Calculations on the (110) MgNi₂Sn surface (space group Fm3̄m) (4.4 Å thin film) with PBE yield a nearest-neighbor distance averaged over all atoms of 2.573 angstrom, a height difference between the highest and lowest nuclei in the film of 2.818 angstrom and a shortest nearest-neighbor distance of 2.561 angstrom.